First-principles data

ordered Hf0.5Zr0.5O2 [Pc], Y-on-Hf substitution, polar orthorhombic phase, Hf and Zr in alternate (001) planes, charge +1, spin 1, about C1 symmetry, nucleus: Zr with 7 O at 2.06 to 2.24 Å, 4.21 Å from the atom with the most spin by PBEsol on HSE06 geometries (remark: a lower, rearranged state exists; the defect's images may have set the spin's place; the isotropic part is numerically unsure by about 3 MHz; the isotropic part lacks core polarization) => a_iso(⁹¹Zr) 5.02 MHz
elementary step CHNH2* → NH2* + CH* on RuAl(110) with mixed Al/Ru termination by rev-vdW-DF2 (remark: this method missed its lab check) => transition-state energy relative to the adsorbed reactant 0.44 eV
monoclinic zirconium(IV) oxide, Al-on-Zr substitution neighboring an Al-on-Zr substitution, defect charge -1, electron spin 1/2, point symmetry ~C1 by r2SCAN on HSE06 geometries (remark: this charge is never the stable one) => total net spin on aluminum atoms -0.01 electrons, total net spin on oxygen atoms 1.02 electrons, total net spin on zirconium atoms -0.01 electrons
AlN, layered hexagonal, buckling suppressed by constraint, cation-site dopants Mg (16.7%) and Sn (16.7%), fully relaxed, single Al32Mg8Sn8N48 SQS by HSE06 on r2SCAN+rVV10 geometries (remark: this method missed its lab check) => calculated band-gap energy (counting any defect levels) 2.52 eV
ordered GeSe0.25S0.75 [P-1], Bi-on-Se substitution, chemically ordered alloy by r2SCAN+rVV10 with HSE06 band edges (remark: spin-orbit coupling matters here, and is left out; this method missed its lab check) => transition level ε(0/−) measured from the VBM 0.56 eV, transition level ε(0/−) measured down from the CBM 1.06 eV
diantimony tritelluride, recoiling Sb atom, tetradymite, 6 × Te coordination, 140-atom box at 0 K, r2SCAN+rVV10 equilibrium lattice, recoil about 3° off [0001] and 53° off a bond, impact parameter 2.2 Å to the Te atom 4.8 Å downstream by r2SCAN molecular dynamics (remark: not checked against measurements; from the kinematics of one head-on collision with a free atom) => minimum hydrogen ion kinetic energy to reach the recoil threshold for any stable defect 129 eV, minimum helium ion kinetic energy to reach the recoil threshold for any stable defect 34.0 eV, minimum boron ion kinetic energy to reach the recoil threshold for any stable defect 14.0 eV, minimum fluorine ion kinetic energy to reach the recoil threshold for any stable defect 8.97 eV, minimum argon ion kinetic energy to reach the recoil threshold for any stable defect 5.63 eV, minimum arsenic ion kinetic energy to reach the recoil threshold for any stable defect 4.44 eV
a perfect crystal of fcc Cu, pulled normal to (553) at 0 K with the lateral lattice held and no shear, in its smallest cell, which allows no slip, tension positive by r2SCAN => normal stress under 18% tensile strain 23.1 GPa, normal stress under 21% tensile strain 23.6 GPa, normal stress under 24% tensile strain 23.6 GPa, normal stress under 24.75% tensile strain 23.6 GPa, normal stress under 25.5% tensile strain 23.5 GPa, normal stress under 27% tensile strain 23.3 GPa
two-dimensional MoS2 monolayer, one impact of a neutral 25 eV Ne atom, impacting along the normal, in-plane distances 1.44 Å and 1.89 Å from two uppermost S atoms, at 0 K, when the force on the projectile peaks by PBEsol on r2SCAN geometries (remark: not checked against measurements; one trajectory, not a mean) => relative potential energy (reference: substrate at rest, projectile far from the surface) 7.04 eV
diffusion of subsurface B toward the Mo(100) surface, B areal density 1.3 nm⁻², from the energetically preferred site 2.15–4.3 Å below the surface to that in the top 2.15 Å by r2SCAN+rVV10 on rescaled rev-vdW-DF2 geometries (remark: not checked against measurements; not the effective barrier, as the route passes a lower minimum that would trap the atom) => transition-state energy relative to the initial state, excluding zero-point energy 1.61 eV
HfSiO4 [I41/amd], P on Si's site next to a vacancy of O, charge -3, C1 symmetry, local vibrational mode: the only one, mainly a stretch of O-P, in a phonon gap by r2SCAN (remark: its lab check passed, but had no case like this; may lie within the host's longitudinal optical band) => harmonic frequency ω 708 cm^-1
amorphous Ga-Zn oxide (Ga:Zn = 1:1), O atom (bonded to 1 Ga and 3 Zn; 3.70 Å from the defect) at interstitial H (charge +1; as a hydroxyl; nearest metals Ga at 2.3 Å, Zn at 2.4 Å, Zn at 2.5 Å, Ga at 2.7 Å and Ga at 2.8 Å) by HSE06 on r2SCAN geometries (remark: such values missed their lab check; a learned potential made the glass) => ¹⁷O quadrupolar coupling constant C_Q 1.18 MHz
wurtzite ZnS with Ca on 8.33% of the cation sites, stress-free, one quasi-random Zn44Ca4S48 cell by LDA (remark: not checked against measurements) => longitudinal acoustic velocity along c (open circuit) 5.44 km/s